DFT results

Crystal  Symmetry  Case  Functional  Thermopower at 300 K for 10¹⁹ cm⁻³ hole doping within the constant scattering time approximation [uV/K]  Conductivity effective mass m*_c for 10¹⁹ cm⁻³ p-type doping at 300 K [m0]  p-type complexity factor N_v*K* at 300 K and p = 10¹⁹ cm⁻³  Power factor S²σ at optimal hole doping at 300 K for a relaxation time of 10 fs [μW/(cm K²)]  (S²σ)_max for hole doping along the highest-PF axis (CRTA, τ = 10 fs, T = 300 K) [μW/(cm K²)]  p-type power factor anisotropy at 300 K (best-axis peak over worst-axis value at the same doping)
potassium thallium copper oxide KTl3Cu4O4  Cm  temperature: 300, bands: hse06, doping: 19  Boltzmann transport at a constant relaxation time (r2SCAN's bands fitted to HSE06's, with spin-orbit coupling)  366  1.36  1.4  7.1  11.7  3.3
thallium indium selenide TlInSe2  R3m  temperature: 300, bands: hse06, doping: 19  Boltzmann transport at a constant relaxation time (r2SCAN's bands fitted to HSE06's, with spin-orbit coupling)  282  0.32  4.6  9.6  22.1  6.5
half-Heusler LuPtSb  F-43m  temperature: 300, bands: hse06, doping: 19  Boltzmann transport at a constant relaxation time (r2SCAN's bands fitted to HSE06's, with spin-orbit coupling)  159  0.21  1.8  3.4  3.4  1.0
Mg2Ni3O8  P63mc  temperature: 300, bands: hse06, doping: 19  Boltzmann transport at a constant relaxation time (r2SCAN's bands fitted to HSE06's, with spin-orbit coupling)  503  3.76  1.5  10.8  12.9  2.0